Simulation summary

crystal & symmetry & functional & remark & formation energy referenced to the Pbcn phases of SnO$_2$ and SiO$_2$ [meV per atom] \\
\hline
orthorhombic ordered Sn$_{0.5}$Si$_{0.5}$O$_2$ & Pnc2, #30 & PBEsol & doubtful: the cell and its end members may not have kept one structure & 98.04 \\